[r²SCAN shifted to the HSE06 gap] SrHgF5 (C2/c): calculated onset above band gap = 0.24 eV, onset of direct absorption at 10 per μm = 1.59 eV, direct absorption at 589 nm = 11 per μm, efficiency of an ideal solar cell 0.5 μm thick by direct absorption = 23.6 %
[r2SCAN meta-GGA] Mg2ZnSn (P4/mmm): states at Fermi level with spin-orbit coupling = 0.31 per eV per atom
[r2SCAN meta-GGA] hexagonal Zr3Cu4Sn2 (P-62m, no. 189): shear modulus = 62.7 GPa, Young's modulus = 161 GPa, Poisson ratio = 0.29, density = 7.99 g/cm³, hydrostatic bulk modulus = 126 GPa, universal anisotropy index = 0.39
[r2SCAN meta-GGA] tetragonal Zr3Pt12Ga (P4/mmm, no. 123): mean Bader charge (Zr) = 1.96 e, mean Bader charge (Pt) = -0.57 e, mean Bader charge (Ga) = 0.95 e
[r2SCAN meta-GGA] hexagonal CaSiB (P-6m2, no. 187): formation energy = -0.4 eV/atom
[r2SCAN meta-GGA] tetragonal CsMg2Zn2P3 (P-4m2, no. 115): mean electron effective mass = 0.38 m_e
[r²SCAN+rVV10] cubic BaRhAs (P2_13, no. 198): interband ε2 (0.5 eV) = 29, interband ε2 (0.75 eV) = 27, interband ε2 (1 eV) = 26, interband ε2 (1.25 eV) = 21, interband ε2 (1.5 eV) = 13, interband ε2 (2 eV) = 20
[r2SCAN meta-GGA] monoclinic Ba2TiVS6 (C2/m, no. 12): volume = 23 Å³/atom
[r²SCAN shifted to the HSE06 gap] tetragonal K2PdCl4F2 (I4/mmm, no. 139): calculated onset above band gap = 0.87 eV, onset of direct absorption at 10 per μm = 3.52 eV, direct absorption at 589 nm = 0.00 per μm, efficiency of an ideal solar cell 0.5 μm thick by direct absorption = 2.3 %
[r²SCAN+rVV10] orthorhombic La6SbP4 (Cmcm, no. 63): volume = 30 Å³/atom
[r2SCAN meta-GGA] tetragonal YPd14Sb (P4/mmm, no. 123): volume = 16 Å³/atom
[r2SCAN meta-GGA] orthorhombic La3Ni2Ge3 (Cmcm, no. 63): colour CIELAB (L*) = 73, colour CIELAB (a*) = -1, colour CIELAB (b*) = 1, colour CIELAB (C*) = 1
[r²SCAN+rVV10] monoclinic CsRbSiTeS2 (C2/m, no. 12): formation energy = -1.2 eV/atom
[r²SCAN shifted to the HSE06 gap] LiAc2HS3 (Immm): calculated onset above band gap = 1.00 eV, onset of direct absorption at 10 per μm = 3.89 eV, direct absorption at 589 nm = 0.00 per μm, efficiency of an ideal solar cell 0.5 μm thick by direct absorption = 2.9 %
[r2SCAN meta-GGA] monoclinic Au4Sn (C2/m, no. 12): field gradient Vzz (Sn) = -4.33 ×10²¹ V/m², field gradient's asymmetry (Sn) = 0.95
[r²SCAN+U] triclinic Co2Fe3Sb(PO4)6 (P1, no. 1): log moment slope with log volume = 0.03, hydrostatic bulk modulus = 142 GPa